## diamond cubic silicon, C on a lattice site paired with a Si vacancy, spin-polarized, total moment 1 μB at charge state -1 and 0 μB at charge state -2
DFT-HSE06 results
remark: the spin is unsure; such values missed their lab check
emission linewidth at 0 K for hole capture by the -2 charge state: 0.07 eV

## amorphous SiO2 of ordinary density, built by bond switching, one CH4 molecule, at one cell's bottleneck, in a ring of 7 Si and 7 O atoms, centred 2.22 Å from the nearest atom of the undisturbed glass, closest contact H to O 2.11 Å
r2SCAN+rVV10 results
remark: the glass is a bond-switching model
jump length across the barrier: 5.6 Å
maximum displacement of any glass atom between the initial and final states of the hop: 0.1 Å
ΔE‡ for that one hop from the shallower to the deeper site (coarser settings): 1.88 eV
single-hop migration barrier from the deeper site (coarser settings): 2.06 eV

## hydrogenated amorphous silicon carbonitride (SiCN:H) with 39% H (modelled as Si36N22C28H54), reaction Si-N + NH3 → Si-NH2 + H-N of one molecule with one Si-N bond, at one 1.79 Å bond picked for a low product, with the attacked Si bonded to 4 N, and the leaving N to 3 Si at angles of 112° and 127° to the bond
rev-vdW-DF2 on r2SCAN+rVV10 geometries results
remark: not checked against measurements; the glass is a bond-switching model
relative energy ΔE of the reactant complex (free gas + empty glass = 0): -0.38 eV

## non-crystalline HfO2 with 6.7 surface OH groups per square nanometer, reaction O-H* + MoO2Cl2 → O-MoO2Cl* + HCl at a full inhibitor layer of acetylacetone (enol) (bound by Hacac + OH* → C5H7O2* + H2O; 3.3 per nm²), less one molecule per cell,, supercell area of 1.19 nm²
HSE06-D3(BJ)//r2SCAN+rVV10 results
remark: not checked against measurements; from a constrained structure, not a true saddle; one patch of a glass that a learned potential made; the products lie above the transition state
ΔE‡ relative to the separated reactants: -1.08 eV
TS energy on the inhibited surface relative to that on the uninhibited surface, each at its best site: 0.07 eV